First-principles data

Within optB88-vdW//r2SCAN+rVV10, the reaction O-H* + HfCpCl3 → O-Hf(C5H5)Cl2* + HCl (HfCpCl3 = trichloro(cyclopentadienyl)hafnium) on amorphous Al2O3 with 7.2 OH/nm² (supercell area of 1.11 nm²) (remark: r2SCAN+rVV10 missed its lab check on barriers; a higher saddle may lie on the way; a lower path may exist; one patch of a glass that a learned potential made; other bonds change too; the slab has a lower form) is found to have a saddle-point energy relative to the isolated reactants of -0.98 eV.
B dopant on the C lattice site at the Shockley partial with 30° between its line and Burgers vector in C (space group Fd-3m) (Burgers vector 1/6⟨112⟩, line along ⟨110⟩, glide plane (111), core structure: glide set, with its core atoms paired along the line, one defect per 10.1 Å of line) was studied in r²SCAN (remark: not checked against measurements), where its ε(0/-1) − E_VBM,bulk at the core equals 0.33 eV.
The reaction MoO2Br2 → MoOBr2* + O* on bare TiSi2 (C54) (001) (1.57 nm² slab cell, gas phase at 10 Pa) was studied in transition-state theory on r2SCAN+rVV10 (remark: this method missed its lab check on sticking probabilities; a higher saddle may lie on the way; includes a rearrangement of the surface; other bonds change too; the slab has a lower form; with estimated vibrations), where its log10 of the first-order pre-exponential factor for reaction of the adsorbed species in s⁻¹ at 250 °C equals 13.0 and its log10[k(250 °C)/s⁻¹] for the adsorbed precursor state reacting equals 10.7.
H3PO4 + Si(OH)(OSiH3)3 = Si(OH)(OSiH3)2(OP(O)(OH)2) + SiH3(OH) (aqueous, forward reaction) (un-ionized molecules at 1 M in pure water, without explicit solvation) was studied in PBE0-D3(BJ)/SMD//B3LYP-D4 (remark: checked against only a few measurements), where its ΔG of reaction (25 °C) equals 8.6 kJ/mol.
Within r2SCAN+rVV10, the reaction Si4H10(g) → Si2H5* + Si2H5* (dissociative adsorption) at the two atoms of one dimer (bare Si and bare Si) on otherwise Cl-passivated Si(001)-2×1 surface (surface supercell of 2.36 nm²) (remark: this method missed its lab check on barriers; a lower path may exist) is found to have an Ea (relative to the adsorbed state) of 0.70 eV, an energy of the transition state above the separated reactants of -0.15 eV, a ΔE‡_rev of 2.54 eV and a max(Ej − Ei) over all states i and later states j of the reaction path of 0.70 eV.
Within optB88-vdW//rev-vdW-DF2, AlCp adsorbed on Al/Rh-terminated RhAl(110) (remark: the same calculation in rev-vdW-DF2 missed its lab check on binding energies) is found to have a ΔG_ads (harmonic approximation, 200 °C, 10 Pa) of -1.79 eV, a ΔG_ads (harmonic approximation, 300 °C, 10 Pa) of -1.55 eV and a ΔG_ads (harmonic approximation, 400 °C, 10 Pa) of -1.31 eV.
Within r²SCAN, L12 Ag3In (remark: not checked against measurements) is found to have a product of bulk resistivity and electron mean free path, ρ₀λ, for constant mean free path of 9.12 ×10⁻¹⁶ Ω m².
Within PW6B95-D3(BJ)//ωB97X-D3(BJ), the gas-phase reaction Ru(cyclo[CHCHCHCHN])(EtCp) + SiH(NH2)3 → RuH(EtCp) + Si(NH2)3(cyclo[NCHCHCHCH]) (second reactant: a molecular model of a hydride on nitride; surface modeled: silicon nitride) (remark: not checked against measurements) is found to have an enthalpy of reaction at 298 K of 195.6 kJ/mol.